Sn2CrO6 (space group P42/mnm, tetragonal) | DFT (PBEsol) | ΔH_f: -1.78 eV atom⁻¹
CoZrLiSi (space group F-43m, cubic) | HSE06 hybrid DFT | ΔH_f: -0.51 eV atom⁻¹